HSE06-D3(BJ) on r2SCAN+rVV10 geometries predicts that a bilayer of boron phosphide on WSSe (S-W-Se from the bottom) in AbA Cb stacking (stacking sequence read from the bottom up, capital letters denote anions, lattice-matched by strain) (remark: not checked against measurements; sensitive to the layer spacing, which this method didn't relax) has a relative stacking energy (reference: AbA Ba) of -31.83 meV per unit cell.